Calculated properties

Crystal; System; Theory; Work function Φ [eV]
rock-salt AlAs; (001) surface plane, 10.5 Å thick film; PBE+D3(BJ); 4.82
MoTe₂; rhenium dopant on a molybdenum site in a sheet, dopant: Re, 25%; MS2; 4.21